Pt2NiAgCo8 (P2/m) by PBEsol => distance from silver to the closest atom in its first coordination shell 2.576 Å, d_max from Ag to its first coordination shell 2.725 Å
AgCu3Zn4 (P4/mmm), -1.5% uniaxial strain along [001] by r2SCAN (remark: doubtful: the k-mesh, or the interpolation on it, may be too coarse) => distance from silver to the closest atom in its first coordination shell 2.660 Å, average strain perpendicular to the loading direction 0.618 %